{"compound": "zinc blende silicon carbide", "system": "nickel replacing silicon, 3C polytype, charge -1, spin 3/2, about Td symmetry, nucleus: Si with 4 C at 1.85 to 1.90 Å, 3.07 Å from the atom with the most spin, mean of 12 alike", "method": "PBEsol on HSE06 geometries", "remark": "the isotropic part lacks core polarization", "²⁹Si a_iso [MHz]": -0.88, "²⁹Si anisotropic HFCC A_aniso (A∥ = A_iso + 2A_aniso) [MHz]": -0.38}